crystal	system	functional	remark	result
fragmentation of surface-bound SiF2CH3 into CH3 and SiF2 adsorbates on NiSi(010) (Ni and Si in the terminating layer, unit cell edges b < a < c)	-	harmonic transition-state theory on r2SCAN+rVV10//rev-vdW-DF2	the same calculation in rev-vdW-DF2 missed its lab check on barriers	log10 k_fwd (s⁻¹) at 200 °C 3.1; log10 k_fwd (s⁻¹) at 300 °C 4.7; log10 k_fwd (s⁻¹) at 400 °C 5.8; lg(k_rev/s⁻¹) at 300 °C, site-normalised, unit coverages 0.7
W(CO)3(ads) → W(CO)2(ads) + CO(ads) on W(110)	-	harmonic transition-state theory on r2SCAN+rVV10//rev-vdW-DF2	the same calculation in rev-vdW-DF2 missed its lab check on barriers; only an estimate, as no saddle converged	log10 k_fwd (s⁻¹) at 200 °C 6.2; log10 k_fwd (s⁻¹) at 300 °C 7.4; log10 k_fwd (s⁻¹) at 400 °C 8.2; lg(k_rev/s⁻¹) at 300 °C, site-normalised, unit coverages 5.1
H-transfer step from adsorbed CH2CH(CH)O to the Rh(100) surface, CH2CH(CH)O* → CHCH(CH)O* + H*	-	harmonic transition-state theory on optB88-vdW//rev-vdW-DF2	the same calculation in rev-vdW-DF2 missed its lab check on barriers	log10 k_fwd (s⁻¹) at 200 °C 6.6; log10 k_fwd (s⁻¹) at 300 °C 7.8; log10 k_fwd (s⁻¹) at 400 °C 8.6; lg(k_rev/s⁻¹) at 300 °C, site-normalised, unit coverages 8.0
reaction NiCp(NO)* + H* → Ni(NO)* + CpH* on Al/Ni-terminated NiAl(110) precovered with 10.7 H per nm²	0.94 nm² cell	harmonic transition-state theory on optB88-vdW//rev-vdW-DF2	the same calculation in rev-vdW-DF2 missed its lab check on clean surfaces' barriers; the layer rearranges into a higher form than its reference, and a lower one may exist; the path's real top is probably higher; the barrier may be too low, as DFT didn't follow the whole path; a lower path may have been missed; only an estimate, as no saddle converged; may be too fast, as any rise to the separated fragments isn't counted	log10(kf/s⁻¹) at 200 °C, per site at unit coverages -7.1; log10(kf/s⁻¹) at 300 °C, per site at unit coverages -3.2; log10(kf/s⁻¹) at 400 °C, per site at unit coverages -0.4
reaction Al(N(CH3)2)3* → Al(N(CH3)2)2* + N(CH3)2* on Al-terminated θ-CuAl2(001) precovered with 15.9 Al per nm²	1.83 nm² cell	harmonic transition-state theory on optB88-vdW//rev-vdW-DF2	the same calculation in rev-vdW-DF2 missed its lab check on clean surfaces' barriers; an adsorbed state may be short-lived; the surface itself rearranges; may be too fast, as any rise to the separated fragments isn't counted	log10 k_fwd (s⁻¹) at 200 °C 5.7; log10 k_fwd (s⁻¹) at 300 °C 7.0; log10 k_fwd (s⁻¹) at 400 °C 8.0
bond scission step c-[CH(SiI2)CHCHCHCH]* → c-[CH(SiI)CHCHCHCH]* + I* on the Sc/Si termination of ScSi(010) (lattice constants c < a < b)	-	harmonic transition-state theory on rev-vdW-DF2	this method missed its lab check on barriers; only an estimate, as no saddle converged	log10 k_fwd (s⁻¹) at 200 °C 11.4; log10 k_fwd (s⁻¹) at 300 °C 11.7; log10 k_fwd (s⁻¹) at 400 °C 12.0; lg(k_rev/s⁻¹) at 300 °C, site-normalised, unit coverages 5.5
the reaction Al(CH3CH(CH2)CH3)2(Cp)* → Al(CH3CH(CH2)CH3)2* + (Cp)* on Al/Ru-terminated RuAl(110)	-	harmonic transition-state theory on rev-vdW-DF2	this method missed its lab check on barriers; an adsorbate's ring lies on the surface, and has nearly left its metal	log10 k_fwd (s⁻¹) at 200 °C 10.2; log10 k_fwd (s⁻¹) at 300 °C 10.9; log10 k_fwd (s⁻¹) at 400 °C 11.5
CH3CH(CH3)OH* → CH3CH(CH2)OH* + H* on Ru(0001) at a MeCp precoverage of 1.9 nm⁻²	1.59 nm² cell	harmonic transition-state theory on r2SCAN+rVV10//rev-vdW-DF2	the same calculation in rev-vdW-DF2 missed its lab check on clean surfaces' barriers; may be too fast, as any rise to the separated fragments isn't counted	log10 k_fwd (s⁻¹) at 200 °C 5.9; log10 k_fwd (s⁻¹) at 300 °C 7.0; log10 k_fwd (s⁻¹) at 400 °C 7.8
the reaction MoCp2Cl2* → MoCpCl2* + (Cp)* on Mo(110) precovered with 3.4 C2H5 per nm²	1.75 nm² cell	harmonic transition-state theory on r2SCAN+rVV10//rev-vdW-DF2	the same calculation in rev-vdW-DF2 missed its lab check on clean surfaces' barriers; an adsorbed state may be short-lived; it may split as it lands; only an estimate, as no saddle converged; may be too fast, as any rise to the separated fragments isn't counted	log10 k_fwd (s⁻¹) at 200 °C 6.1; log10 k_fwd (s⁻¹) at 300 °C 7.5; log10 k_fwd (s⁻¹) at 400 °C 8.4
AlHCl2* dissociating to AlCl2* + H* on Al/Cu-terminated η2-CuAl(001) (b < c < a)	-	harmonic transition-state theory on r2SCAN+rVV10//rev-vdW-DF2	the same calculation in rev-vdW-DF2 missed its lab check on barriers	log10 k_fwd (s⁻¹) at 200 °C 5.7; log10 k_fwd (s⁻¹) at 300 °C 7.0; log10 k_fwd (s⁻¹) at 400 °C 7.9; lg(k_rev/s⁻¹) at 300 °C, site-normalised, unit coverages 9.6; log10 of the reactive sticking probability at 300 °C 0.0
dissociation of adsorbed SiBrN(CH3)2 into adsorbed SiN(CH3)2 and Br on Si/Ti-terminated C54 TiSi2(131) (a < b < c setting)	-	harmonic transition-state theory on rev-vdW-DF2	this method missed its lab check on barriers; a pose with a barely broken bond is lower; an earlier saddle may be higher	log10 k_fwd (s⁻¹) at 200 °C 11.2; log10 k_fwd (s⁻¹) at 300 °C 11.7; log10 k_fwd (s⁻¹) at 400 °C 12.1
the reaction Ir(hfac)(CO)2* → Ir(hfac)(CO)* + CO* on Ir(111) precovered with 4.3 C2H5 per nm²	1.61 nm² cell, hfac: hexafluoroacetylacetonate	harmonic transition-state theory on rev-vdW-DF2	this method missed its lab check on clean surfaces' barriers; may be too fast, as any rise to the separated fragments isn't counted	log10 k_fwd (s⁻¹) at 200 °C 9.9; log10 k_fwd (s⁻¹) at 300 °C 10.5; log10 k_fwd (s⁻¹) at 400 °C 10.8
formation of AlI2* and I* from AlI3* on the Al/Ir-terminated IrAl(110) slab at an initial coverage of 15.6 Ir* per nm²	1.02 nm² cell	harmonic transition-state theory on r2SCAN+rVV10//rev-vdW-DF2	the same calculation in rev-vdW-DF2 missed its lab check on clean surfaces' barriers; a bond is so stretched that an adsorbate may be little more than its pieces; an adsorbed state may be short-lived; it may split as it lands; may be too fast, as any rise to the separated fragments isn't counted	log10 k_fwd (s⁻¹) at 200 °C 8.8; log10 k_fwd (s⁻¹) at 300 °C 9.4; log10 k_fwd (s⁻¹) at 400 °C 9.9
the reaction Mo(NH3)P(PF3)* → Mo(NH3)P* + PF3* on Mo/N-terminated β-Mo2N(001)	-	harmonic transition-state theory on optB88-vdW//rev-vdW-DF2	the same calculation in rev-vdW-DF2 missed its lab check on barriers; only an estimate, as no saddle converged; further bonds break past the saddle	log10 k_fwd (s⁻¹) at 200 °C 10.8; log10 k_fwd (s⁻¹) at 300 °C 11.2; log10 k_fwd (s⁻¹) at 400 °C 11.4; lg(k_rev/s⁻¹) at 300 °C, site-normalised, unit coverages 12.4
surface reaction cyclo[CH(SiI)CHCHCHCH]* → (Cp)* + SiI* on ZrSi2(021) (Si-terminated, lattice axes ordered c < a < b)	-	harmonic transition-state theory on optB88-vdW//rev-vdW-DF2	the same calculation in rev-vdW-DF2 missed its lab check on barriers	log10 k_fwd (s⁻¹) at 200 °C 11.6; log10 k_fwd (s⁻¹) at 300 °C 12.0; log10 k_fwd (s⁻¹) at 400 °C 12.3; lg(k_rev/s⁻¹) at 300 °C, site-normalised, unit coverages 6.2
step in which adsorbed CH3C(O)O and adsorbed O react to give adsorbed CH2C(O)O and adsorbed OH on Pt(111)	-	harmonic transition-state theory on RPBE//rev-vdW-DF2	-	log10(kf/s⁻¹) at 200 °C, per site at unit coverages -7.9; log10(kf/s⁻¹) at 300 °C, per site at unit coverages -4.4; log10(kf/s⁻¹) at 400 °C, per site at unit coverages -1.9; lg(k_rev/s⁻¹) at 300 °C, site-normalised, unit coverages 4.6
reaction SiH3N(CH3)2* → N(CH3)2* + SiH3* on Si-terminated IrSi(011) (axes b < a < c) precovered with 2.5 CH2CHCH2 per nm²	1.57 nm² cell	harmonic transition-state theory on rev-vdW-DF2	this method missed its lab check on clean surfaces' barriers; the layer rearranges into a higher form than its reference, and a lower one may exist; it may split as it lands; the path may rise further; only an estimate, as no saddle converged; may be too fast, as any rise to the separated fragments isn't counted	log10 k_fwd (s⁻¹) at 200 °C 9.2; log10 k_fwd (s⁻¹) at 300 °C 9.8; log10 k_fwd (s⁻¹) at 400 °C 10.2
SiCl3CH2CHCH2* dissociation to SiCl2CH2CHCH2* + Cl* on the CoSi2(110) surface exposing both Co and Si	-	harmonic transition-state theory on RPBE//rev-vdW-DF2	-	log10 k_fwd (s⁻¹) at 200 °C 4.8; log10 k_fwd (s⁻¹) at 300 °C 6.1; log10 k_fwd (s⁻¹) at 400 °C 7.0; lg(k_rev/s⁻¹) at 300 °C, site-normalised, unit coverages 0.1; log10 of the reactive sticking probability at 300 °C -13.5
dissociation of adsorbed SiHBr into SiH* and Br* on Si-terminated Mo5Si3(110)	-	harmonic transition-state theory on optB88-vdW//rev-vdW-DF2	the same calculation in rev-vdW-DF2 missed its lab check on barriers	log10 k_fwd (s⁻¹) at 200 °C 6.8; log10 k_fwd (s⁻¹) at 300 °C 7.8; log10 k_fwd (s⁻¹) at 400 °C 8.5; lg(k_rev/s⁻¹) at 300 °C, site-normalised, unit coverages 3.9
reaction AlH(CH3)2* → AlH(CH3)* + CH3* on Al/Sc-terminated Al3Sc(111) precovered with 2.5 Me-amd per nm²	2.03 nm² cell, Me-amd: N,N'-dimethylacetamidinate	harmonic transition-state theory on RPBE//rev-vdW-DF2	the barrier may be too high, as the path starts above the reactants' lowest state; the surface itself rearranges; the layer rearranges into a higher form than its reference, and a lower one may exist; the reactant is unbound in this method, so this means little	log10 k_fwd (s⁻¹) at 200 °C 13.0; log10 k_fwd (s⁻¹) at 300 °C 13.1; log10 k_fwd (s⁻¹) at 400 °C 13.1
reaction Al(acac)* → Al* + acac* on Al-terminated Ni2Al3(10-11)	acac: acetylacetonate	harmonic transition-state theory on optB88-vdW//rev-vdW-DF2	the same calculation in rev-vdW-DF2 missed its lab check on barriers	log10 k_fwd (s⁻¹) at 200 °C 3.8; log10 k_fwd (s⁻¹) at 300 °C 5.4; log10 k_fwd (s⁻¹) at 400 °C 6.5; lg(k_rev/s⁻¹) at 300 °C, site-normalised, unit coverages 2.9
dissociation of adsorbed AlI3 into adsorbed AlI2 and I on Al/Co-terminated CoAl(110) with 14.3 preadsorbed Al atoms per nm²	0.91 nm² cell	harmonic transition-state theory on RPBE//rev-vdW-DF2	may be too fast, as any rise to the separated fragments isn't counted	log10 k_fwd (s⁻¹) at 200 °C 12.0; log10 k_fwd (s⁻¹) at 300 °C 12.1; log10 k_fwd (s⁻¹) at 400 °C 12.2; log10 of the reactive sticking probability at 300 °C 0.0
reaction TaH3(cyclo[CCHCHCHCH])(Cp)* → TaH3(Cp)* + cyclo[CCHCHCHCH]* on N-terminated ε-TaN(10-11)	-	harmonic transition-state theory on RPBE//rev-vdW-DF2	an adsorbate's ring lies on the surface, and has nearly left its metal; the saddle has no imaginary mode on a rigid slab; the barrier may be too low, as DFT didn't follow the whole path	log10 k_fwd (s⁻¹) at 200 °C 5.4; log10 k_fwd (s⁻¹) at 300 °C 6.9; log10 k_fwd (s⁻¹) at 400 °C 8.0
reaction Zr(Cp)* → Zr(cyclo[CCHCHCHCH])* + H* on Al-terminated D023-ZrAl3(110)	-	harmonic transition-state theory on r2SCAN+rVV10//rev-vdW-DF2	the same calculation in rev-vdW-DF2 missed its lab check on barriers	log10 k_fwd (s⁻¹) at 200 °C -5.6; log10 k_fwd (s⁻¹) at 300 °C -2.4; log10 k_fwd (s⁻¹) at 400 °C -0.3; lg(k_rev/s⁻¹) at 300 °C, site-normalised, unit coverages 2.4
reaction Co(tmeda)Cl2* → CoCl2* + tmeda* on Co/Si-terminated CoSi(100) precovered with 6.4 Cl per nm²	1.56 nm² cell, tmeda: tetramethylethylenediamine	harmonic transition-state theory on optB88-vdW//rev-vdW-DF2	the same calculation in rev-vdW-DF2 missed its lab check on clean surfaces' barriers; the barrier may be far too high, as the path may not begin at the reactant's lowest pose; only an estimate, as no saddle converged; may be too fast, as any rise to the separated fragments isn't counted	log10 k_fwd (s⁻¹) at 200 °C 4.1; log10 k_fwd (s⁻¹) at 300 °C 5.7; log10 k_fwd (s⁻¹) at 400 °C 6.8
acac ligand loss from Al(acac)* to give Al* + acac* on Co(0001)	acac: acetylacetonate	harmonic transition-state theory on rev-vdW-DF2	this method missed its lab check on barriers; DFT didn't follow the whole path	log10 k_fwd (s⁻¹) at 200 °C -3.8; log10 k_fwd (s⁻¹) at 300 °C -1.2; log10 k_fwd (s⁻¹) at 400 °C 0.6; lg(k_rev/s⁻¹) at 300 °C, site-normalised, unit coverages 11.1
the reaction Cu(P(CH3)3)(acac)* → Cu(CH3C(O)CHC(CH2)O)(P(CH3)3)* + H* on Cu(111)	acac: acetylacetonate	harmonic transition-state theory on rev-vdW-DF2	this method missed its lab check on barriers	log10 k_fwd (s⁻¹) at 200 °C 2.5; log10 k_fwd (s⁻¹) at 300 °C 4.2; log10 k_fwd (s⁻¹) at 400 °C 5.4; lg(k_rev/s⁻¹) at 300 °C, site-normalised, unit coverages 7.0; log10 of the reactive sticking probability at 300 °C 0.0
SiHI2–H bond-breaking step SiH2I2* → SiHI2* + H* on Si-terminated NiSi2(111) with 1.7 PF3 nm⁻² preadsorbed	1.15 nm² cell	harmonic transition-state theory on optB88-vdW//rev-vdW-DF2	the same calculation in rev-vdW-DF2 missed its lab check on clean surfaces' barriers; an adsorbed state may be short-lived	log10 k_fwd (s⁻¹) at 200 °C 6.3; log10 k_fwd (s⁻¹) at 300 °C 7.4; log10 k_fwd (s⁻¹) at 400 °C 8.2; lg(k_rev/s⁻¹) at 300 °C, site-normalised, unit coverages -1.3
the reaction SiH3Cl* → SiH2Cl* + H* on Si-terminated Mo3Si(110) precovered with 17.0 O per nm²	1.35 nm² cell	harmonic transition-state theory on r2SCAN+rVV10//rev-vdW-DF2	the same calculation in rev-vdW-DF2 missed its lab check on clean surfaces' barriers; the surface itself rearranges; the layer rearranges into a lower form than its reference; it may split as it lands; the layer has a lower arrangement that the search missed; counts from the reactant's rearranged layer; the top may be too high, as its layer is in a higher form than the reactant's; the search may have missed a lower arrangement of the layer; may include a further rebuilding of the surface; only an estimate, as no saddle converged	log10 k_fwd (s⁻¹) at 200 °C -38.0; log10 k_fwd (s⁻¹) at 300 °C -29.4; log10 k_fwd (s⁻¹) at 400 °C -23.4
the reaction MoOCl* → MoCl* + O* on Mo/Si-terminated tetragonal MoSi2(110)	-	harmonic transition-state theory on r2SCAN+rVV10//rev-vdW-DF2	the same calculation in rev-vdW-DF2 missed its lab check on barriers; the saddle has no imaginary mode on a rigid slab	log10 k_fwd (s⁻¹) at 200 °C -2.6; log10 k_fwd (s⁻¹) at 300 °C 0.1; log10 k_fwd (s⁻¹) at 400 °C 2.0; lg(k_rev/s⁻¹) at 300 °C, site-normalised, unit coverages 6.6
the reaction Si3H8* → SiH3SiH2* + SiH3* on Ru/Si-terminated CsCl-type RuSi(110) precovered with 6.2 CO per nm²	0.97 nm² cell	harmonic transition-state theory on rev-vdW-DF2	this method missed its lab check on clean surfaces' barriers; it may split as it lands; the barrier may be too high, as the path starts above the reactants' lowest state; the saddle has no imaginary mode on a rigid slab; the surface itself rearranges	log10 k_fwd (s⁻¹) at 200 °C 1.0; log10 k_fwd (s⁻¹) at 300 °C 2.9; log10 k_fwd (s⁻¹) at 400 °C 4.3
surface reaction Hf(NH3)F4(ads) → Hf(NH2)(HF)F3(ads) on HfN(100) with Hf/N termination	-	harmonic transition-state theory on RPBE//rev-vdW-DF2	-	log10 k_fwd (s⁻¹) at 200 °C -3.9; log10 k_fwd (s⁻¹) at 300 °C -1.0; log10 k_fwd (s⁻¹) at 400 °C 1.0; common logarithm of the rate constant of the back reaction in s⁻¹ at 300 °C 12.4